{"compound": "polar orthorhombic (Pca21) HfO2 with La on 6.25% of the cation sites and compensating vacancies on 1.56% of the O sites", "system": "(111) film at 0% biaxial strain, one quasi-random Hf30La2O63 cell, single domain, axis 1 the long one and 3 along the polarization as counted from fluorite", "method": "GGA-PBEsol", "remark": "not checked against measurements", "piezoelectric constant d33,f of a clamped film (along its normal) [pm/V]": -2.90}